DFT results

- amorphous InGaZnO4, O atom (bonded to 4 In; 3.62 Å from the defect) at an O vacancy (charge 0; the missing O was bonded to 3 In and 1 Ga; nearest metals In at 1.9 Å, In at 2.0 Å, In at 2.5 Å, Ga at 2.5 Å and Ga at 2.9 Å): r²SCAN (remark: such values missed their lab check; a learned potential made the glass) quadrupole coupling C_Q of ¹⁷O -1.83 MHz, field-gradient asymmetry η 0.55